Calculated properties

formula & space group & functional & mean ε2 over 800–2500 nm (interband only, no Drude term) \\
\hline
CaRuRhC$_2$ & I$\bar{4}$m2, no. 119 & DFT (r2SCAN) & 10 \\